Simulation summary

Formula & Case & Method & Remark & ¹¹⁵In nuclear quadrupole coupling constant (C_Q) [MHz] \\
\hline
a-InGaZnO4 (low density, 5.24 g/cc) & In atom (bonded to 4 O at 1.99 to 2.14 Å), quenched, defect-free, sample ID 3 & r2SCAN with semicore states & such values missed their lab check, which had only other elements; a learned potential made the glass & -315 \\